crystal; space group; theory; remark; mixing energy relative to Mg2Si and Ca2Si in the Fm-3m structure [meV/atom]
CaMgSi; F-43m, cubic; DFT-PBEsol; doubtful: it includes the strain energy of another functional's geometry; -58.57